{"formula": "Ti3Ni2Au3", "sg": "No. 189", "xc": "DFT-r2SCAN", "permittivity at 633 nm (ε1)": 4.7, "permittivity at 633 nm (ε2)": 27}
{"formula": "LaNbIr2Al", "sg": "No. 119", "xc": "DFT-r2SCAN", "permittivity at 633 nm (ε1)": 2.4, "permittivity at 633 nm (ε2)": 17}
{"formula": "Ca2AgZn5", "sg": "Cmcm", "xc": "DFT-r2SCAN", "permittivity at 633 nm (ε1)": -17, "permittivity at 633 nm (ε2)": 14}
{"formula": "Hf6MoAl", "sg": "No. 139", "xc": "DFT-r2SCAN", "permittivity at 633 nm (ε1)": -0.39, "permittivity at 633 nm (ε2)": 24}